DFT results

formula  case  functional  remark  solute segregation energy, referenced to a substitutional site in bulk Rh (negative values favour segregation) [eV]
Mg at the Σ9 (114)[1-10] symmetric tilt grain boundary in fcc Rh  substituting for Rh 3.4 Å from the boundary plane, one solute atom per 1.23 nm²  r2SCAN meta-GGA  this method missed its lab check  -0.11